{"formula": "Ba4Bi3FeO12", "sg": "Im-3m", "xc": "HSE06", "largest absolute integrated magnetization in any Fe atomic sphere [μ_B]": 3.99}
{"formula": "h-Fe3O4", "sg": "#63", "xc": "HSE06", "largest absolute integrated magnetization in any Fe atomic sphere [μ_B]": 3.94, "largest absolute integrated magnetization in any O atomic sphere [μ_B]": 0.23, "experimental value": "Fe3O4 (Fd-3m): ordered moment = 4 μB (powder, for Fe, 298 K, A (tetrahedral) site, room temperature uncertain)"}